Formula, Symmetry, System, Functional, Remark, Work function [eV], observed
WO2 (110), "Fm-3m, no. 225", film thickness 6.9 Å, r2SCAN, -, 4.0, WO2 (P21/c): work function 4.95 eV
Se (100), "Cmcm, no. 63", film thickness 12.4 Å, HSE06, doubtful, 4.9, "Se (grey, P3121): work function 5.9 eV"
HfZr2N (11-20), "R-3m, no. 166", film thickness 8.0 Å, HSE06, -, 3.1, -
ScVFe2 (110), "P4/mmm, no. 123", film thickness 8.2 Å, r2SCAN, "doubtful: a missing or small moment may come from starting with too little spin, or none", 4.1, -
BaNi2Si (10-10), "R-3m, no. 166", film thickness 11.6 Å, r2SCAN+rVV10, -, 3.2, -
TaCo (10-10), "P63/mmc, no. 194", film thickness 8.6 Å, mBEEF, -, 4.5, -
Ir2NiCu2Al5 (010), "Amm2, no. 38", film thickness 6.3 Å, r2SCAN, -, 4.8, -
AgCu3, P4/nmm, "(101) surface, 8.0 Å film", LDA, -, 4.5, -
Ir3Co (11-20), "R-3m, no. 166", film thickness 5.4 Å, HSE06, doubtful, 4.9, -
GdPt2In (10-10), "P63/mmc, no. 194", film thickness 11.8 Å, HISS, -, 3.7, -
CaRuCuSi2, -, "(100)-cut slab, ca. 8 Å thick", BLYP, -, 3.3, -
Ta2AuAl (100), "I4/mmm, no. 139", film thickness 9.7 Å, HSE06, -, 4.2, -
La6Co2N (110), "C2/m, no. 12", film thickness 14.9 Å, BEEF-vdW, -, 2.7, -
TaW2S6, "Cm, no. 8", "nanosheet, 2 layers thick", r2SCAN+rVV10+SOC, -, 5.9, -
Sc6Se2S3 (010), "C2/m, no. 12", film thickness 11.0 Å, HSE06, -, 3.1, -
Ti2Ta2Ru3Cu (11-20), "R3m, no. 160", film thickness 6.6 Å, r2SCAN, -, 4.5, -
WC-type HfS (11-20), -, film thickness 6.7 Å, r2SCAN+SOC, -, 3.5, -
MoPt2Ag, P4/mmm, "(110) surface, 7.9 Å film", WC, -, 4.8, -
La3Pt3P2, -, "(001) film, about 8 Å thick (on the ordered crystal's own axes), with Ag for the outermost Pt", PBEsol, -, 3.6, -
ordered Ti2CGe0.5Sn0.5 (11-20), "P-6m2, no. 187", film thickness 6.2 Å, r2SCAN, -, 3.5, -
ZrSn2Se6, -, "P atom occupying a Se lattice site in a sheet, 1 of 24 replaced", HSE06, -, 6.0, -
CaYRh4Sn2, P-6m2, "(11-20) surface, 11.1 Å film", HSE06, -, 3.9, -
Ag4Zn (110), "C2/m, no. 12", film thickness 10.2 Å, HSEsol, -, 4.1, -
YCu4 (001), "I4/mmm, no. 139", film thickness 4.4 Å, LDA, -, 3.6, -
MgZnGa (11-20), "P-6m2, no. 187", film thickness 10.8 Å, r2SCAN+D3(BJ), doubtful, 4.3, -
MnFe3 (100), "I4/mmm, no. 139", film thickness 3.4 Å, HSE06, -, 4.4, -
La4Ag2O (100), "I4/mmm, no. 139", film thickness 12.4 Å, HSE06, -, 2.5, -
Y2FeIrGa4 (110), "Amm2, no. 38", film thickness 8.9 Å, r2SCAN, not the ground state, 3.9, -
Ru3Ir (11-20), "P-6m2, no. 187", film thickness 8.1 Å, PBEsol, -, 4.7, -
Ni3Ga2Al (110), "P4/mmm, no. 123", film thickness 4.0 Å, PBEsol, -, 4.9, -
CaCo2B2N (100), "I4/mmm, no. 139", film thickness 5.1 Å, PBEsol, -, 4.1, -
ordered TiIn0.5Ga0.5 (110), "P4/mmm, no. 123", film thickness 4.1 Å, HSE06, -, 4.2, -